Simulation summary

[DD-PBE0] interstitial oxygen in low-density amorphous InGaZnO₄ (5.53 g/cm³), site hosting a peroxide anion at net defect charge 0, cation–O distances 1.87 Å (Ga) and 1.95 Å (Zn) for one atom, 1.96 and 2.19 Å (both Zn) for the other (remark: a learned potential made the glass; not checked against measurements, and a related check on crystals missed; a single hole may be bound too weakly; one site in one model; includes a lasting rearrangement of the glass): (0/1-) defect level below the bottom of the conduction band = 1.91 eV, (0/1-) defect level above the top of the valence band = 1.81 eV